Computed values

| Crystal | Space group | Functional | Formation energy [eV per atom] |
|---|---|---|---|
| Mg-Pt-Ag compound Mg<sub>2</sub>PtAg | No. 225 | r2SCAN+rVV10 | -0.6 |